Computed values

monoclinic Sn₂Cd₃Se₃TeS (space group Cm) by r2SCAN -> cell volume per atom 31 Å³ per atom